DFT results

Formula & Symmetry & Method & Computed band gap [eV] \\
\hline
Pt4PdFe & P4/mmm & HSE06 & 0.00 \\
Na2SnB2O6 & R-3 & HSE06 & 5.29 \\
Ba2ScTcO6 & C2/m & r2SCAN & 0.00 \\
YbP5 & P21 & HSE06 & 0.44 \\
Sn2Ga3RhScY2 & Amm2 & r2SCAN & 0.00 \\
InZnCoLa2 & P4/mmm & r2SCAN & 0.00 \\
PtCuGa & C2/m & r2SCAN & 0.00 \\
K2Cr2VS6 & C2/m & r2SCAN & 0.09 \\